Computed values

Formula, Symmetry, System, Method, Remark, Result
HfTiBi (001) surface, Pnma, 9.1 Å thick layer, r²SCAN+SOC, -, DOS within ~0.2 eV of EF 0.938 states/eV per atom
NbSi (001) surface, P2_13, 7.5 Å thick layer, HSE06, doubtful: it includes the strain energy of another functional's geometry, surface energy 2.11 J/m2
CaBi, -, "(10-10) slab, with a thickness of about 13 Å", SG4, doubtful, DOS within ~0.2 eV of EF 0.339 states/eV per atom
RbLiAg2Br4, I222, "substitutional cadmium on the silver site (CdAg), 1/8 substitution", BLYP, "doubtful: the moment doesn't fit the electron count, so bands are partly filled on this k-mesh", total spin moment ms of the cell 0.769 μB; maximum site-projected spin moment 0.271 μB
MgZn7S5Se3, P3m1, "neutral S-on-Se antisite (site 3 of 3), 48-atom cell, from the pure elements", HSE06, doubtful: it includes the strain energy of another functional's geometry, E_f -0.23 eV
Cs2MgMnF6, P4/mmm, -, RS-DDH, -, calculated bandgap energy 7.78 eV
AgSe2NbO7, Cmcm, "Bi substituting for Se, 1 in 8", rVV10, -, substitution energy E_sub -1.02 eV
Rh4NiZn (010) surface, C2/m, 15.7 Å thick layer, PBEsol, -, surface energy 2.83 J/m2
TaMoWReSe8, Pmm2, -, rVV10, "doubtful: the cells may be in different spin or electronic states, so their differences needn't come from the stated change", DOS within ~0.4 eV of EF 0.467 states/eV per atom; GH 29.88 GPa; E_VRH 74.49 GPa
Hg3SSe2 (010) surface, Cc, 6.4 Å thick layer, HSE06, -, ionization potential (IP) 5.81 eV
BaNiO3, P63mc, "In substituting for Ni, 1 in 6", PBEsol, -, a-axis length 5.610 angstrom; length of lattice vector c 4.955 angstrom; average of the 6 shortest interatomic distances from the doping site 2.160 angstrom; relative change in volume per atom 4.237 %
BaCu6As2, P4/mmm, -, HSE06, -, DOS within ~0.4 eV of EF 0.168 states/eV per atom
InAl2P2Sb, I-4m2, -, PET-OMAD-S (machine-learned potential), -, "elastic stiffness c44 41.90 GPa; Poisson's ratio (Hill) 0.292; theoretical Vickers hardness (Hv, empirical model) 4.748 GPa; polycrystalline P-wave velocity 5.205 km s⁻¹; transverse wave speed cT in a polycrystalline solid 2.823 km s⁻¹; Debye characteristic temperature from elastic data 321.9 K"
Al2Ga3N3As2, C2, -, MS-PBEl, -, heat of formation -0.39 eV per atom
V4ZnC2S, P-6m2, "(11-20) surface, 4.5 Å film", PET-MAD-S 1.6 (machine-learned potential), -, surface energy 2.24 J/m2
NbWB (100) surface, Cmcm, 9.7 Å thick layer, HSE06, -, DOS within ~0.2 eV of EF 0.477 states/eV per atom
double perovskite La2NiRuO6 (010) surface, -, 11.3 Å thick layer, r2SCAN, -, maximum site-projected spin moment 1.638 μB
BaPtAl6, P4/mmm, -, PBEsol, -, DOS within ~0.4 eV of EF 0.310 states/eV per atom
InGa5Te3Se3, Cm, -, HISS, -, calculated bandgap energy 2.03 eV
ScAu8Ag2 (100) surface, C2/m, 14.3 Å thick layer, PBEsol, -, surface energy 1.18 J/m2
In3GaP2As2, P-4m2, "substitutional lead on the indium site (PbIn) (site 3 of 3), 1/12 substitution", HSE06, -, calculated widest gap in the density of states around EF 0.380 eV; calculated E_LUMO − E_HOMO 0.000 eV
Mg5Zn3O8, R-3m, "substitutional copper on the magnesium site (CuMg) (site 2 of 3), 6.67% Cu substitution", HSE06, -, total spin moment ms of the cell 1 μB; maximum site-projected spin moment 0.769 μB
Y2Pd5Si2, P4/mmm, -, r²SCAN+SOC, -, DOS within ~0.4 eV of EF 0.326 states/eV per atom
Mg3YCu8, Cm, "neutral antisite magnesium on the copper sublattice (MgCu) (site 4 of 4), 36-atom simulation cell, with respect to the elemental phases", LDA, doubtful: it includes the strain energy of another functional's geometry, E_f 0.20 eV